{"formula": "TaCu2", "sg": "P63/mmc", "xc": "WC", "density of states within about 0.2 eV of the Fermi energy [states/eV per atom]": 0.703}
{"formula": "copper(I) selenide (Cu₂Se)", "sg": "C2/m", "xc": "rVV10", "density of states within about 0.2 eV of the Fermi energy [states/eV per atom]": 0.202}
{"formula": "CaMgAu₂Sn", "sg": "I4̄m2", "case": "cell parameters taken from SrMgAu₂Sn", "xc": "OFR2", "density of states within about 0.2 eV of the Fermi energy [states/eV per atom]": 0.519}
{"formula": "HfTi₂VN₄", "sg": "P3m1", "xc": "LDA", "density of states within about 0.2 eV of the Fermi energy [states/eV per atom]": 0.489}